Within r2SCAN meta-GGA, Au₇PdNb (space group No. 44) is found to have a mean bond length at the Au site for 12-fold coordination of 2.911 Å.
Within DFT (PBEsol), Bi₂Au₇CdPd₈ (space group No. 8) is found to have a mean bond length at the Au site for 12-fold coordination of 2.865 Å and a mean bond length at the Cd site for 12-fold coordination of 2.870 Å.